First-principles data

According to r²SCAN+rVV10, MgCuSn2As4 [I-4] has a maximum ρλ over the transport axes of 26.7 ×10⁻¹⁶ Ω m².